First-principles data

[ωB97M-V//ωB97X-D3(BJ)] gas-phase dissociation H2S2⁻ → SH⁻ + SH, parent molecule: disulfane (remark: not checked against measurements): dissociation energy at 0 K = 1.10 eV
[ωB97M-V//ωB97X-D3(BJ)] gas-phase dissociation Sn(OtBu)2⁺ → Sn(OtBu) + OtBu⁺ (rearranged) (remark: not checked against measurements): dissociation energy at 0 K = 0.96 eV
[ωB97M-V//ωB97X-D3(BJ)] gas-phase dissociation Ni(CO)3(NMe3)⁺ → Ni(CO)2(NMe3)⁺ + CO (remark: not checked against measurements; far from the other functionals; the double hybrid and the other functionals disagree): dissociation energy at 0 K = 0.59 eV
[ωB97M-V//ωB97X-D3(BJ)] gas-phase dissociation PO(OMe)2⁻ → P(OMe)2⁻ + O (remark: not checked against measurements): dissociation energy at 0 K = 7.09 eV
[ωB97M-V//ωB97X-D3(BJ)] the gas-phase dissociation InH3(py)⁻ → InH2(py)⁻ (as loosely held pieces) + H, py: pyridine (remark: not checked against measurements): dissociation energy at 0 K = 2.71 eV
[ωB97M-V//ωB97X-D3(BJ)] gas-phase dissociation Ru(allyl)I⁻ → RuI⁻ + allyl (remark: not checked against measurements): dissociation energy at 0 K = 3.41 eV
[ωB97M-V//ωB97X-D3(BJ)] gas-phase dissociation Si(SiCl3)⁺ (rearranged) → Si⁺ + SiCl3 (remark: not checked against measurements): dissociation energy at 0 K = 3.46 eV
[ωB97M-V//ωB97X-D3(BJ)] reaction ZrHCl2⁺(g) → ZrCl2(g) + H⁺(g) (remark: not checked against measurements): dissociation energy at 0 K = 8.91 eV
[ωB97M-V//ωB97X-D3(BJ)] the gas-phase dissociation Al(nPr)Cl2⁻ → AlCl2⁻ + nPr (remark: not checked against measurements): dissociation energy at 0 K = 1.76 eV
[ωB97M-V//ωB97X-D3(BJ)] gas-phase dissociation Rh(acac)2⁻ → Rh(acac)⁻ + acac, acac: acetylacetonato (remark: not checked against measurements; a ground state's spin is unsure; spin-contaminated): dissociation energy at 0 K = 4.84 eV
[ωB97M-V//ωB97X-D3(BJ)] reaction HfH2⁺(g) → HfH(g) + H⁺(g) (remark: not checked against measurements): dissociation energy at 0 K = 9.27 eV
[ωB97M-V//ωB97X-D3(BJ)] gas-phase dissociation CH2=CF⁺ → CF + CH2⁺, parent molecule: 1-fluorovinyl radical (remark: not checked against measurements): dissociation energy at 0 K = 6.96 eV
[ωB97M-V//ωB97X-D3(BJ)] the gas-phase dissociation MoCp2H⁺ → MoCp2 + H⁺ (remark: not checked against measurements): dissociation energy at 0 K = 10.04 eV
[ωB97M-V//ωB97X-D3(BJ)] the gas-phase dissociation IrCp(CO)⁻ → Ir(CO) + Cp⁻ (remark: not checked against measurements): dissociation energy at 0 K = 2.92 eV
[ωB97M-V//ωB97X-D3(BJ)] gas-phase dissociation SiMe3(Me-amd)⁺ → SiMe3 + Me-amd⁺ (rearranged), Me-amd: N,N'-dimethylacetamidinato (remark: not checked against measurements): dissociation energy at 0 K = 4.94 eV
[ωB97M-V//ωB97X-D3(BJ)] dissociation of RuH2(PF3)2⁻ into RuH(PF3)2⁻ and H in the gas phase (remark: not checked against measurements): dissociation energy at 0 K = 2.83 eV
[ωB97M-V//ωB97X-D3(BJ)] gas-phase dissociation AlCpH2⁺ → AlCpH⁺ + H (remark: not checked against measurements): dissociation energy at 0 K = 0.40 eV
[ωB97M-V//ωB97X-D3(BJ)] gas-phase dissociation GaMeI⁻ → GaI + CH3⁻ (remark: not checked against measurements): dissociation energy at 0 K = 2.99 eV
[ωB97M-V//ωB97X-D3(BJ)] the gas-phase dissociation AlH2(SiH3)⁻ → AlH(SiH3)⁻ + H (remark: not checked against measurements): dissociation energy at 0 K = 2.70 eV
[ωB97M-V//ωB97X-D3(BJ)] dissociation of gaseous LaI2(OH)⁻ into LaI2 and OH⁻ (remark: not checked against measurements): dissociation energy at 0 K = 5.16 eV
[ωB97M-V//ωB97X-D3(BJ)] the gas-phase dissociation Sc(NH2)⁻ → Sc + NH2⁻ (remark: not checked against measurements): dissociation energy at 0 K = 3.34 eV
[ωB97M-V//ωB97X-D3(BJ)] gas-phase dissociation IrCp(CO)(PH3)⁺ → IrCp(CO)⁺ + PH3 (remark: not checked against measurements): dissociation energy at 0 K = 2.66 eV
[ωB97M-V//ωB97X-D3(BJ)] gas-phase dissociation SiH(NsBu2)⁻ → Si(NsBu2) + H⁻ (remark: not checked against measurements; more diffuse functions might bind the anion more): dissociation energy at 0 K = 2.60 eV
[ωB97M-V//ωB97X-D3(BJ)] gas-phase fragmentation [MoHF5]⁺ (rearranged structure) → F⁺ + MoHF4 (remark: not checked against measurements): dissociation energy at 0 K = 12.82 eV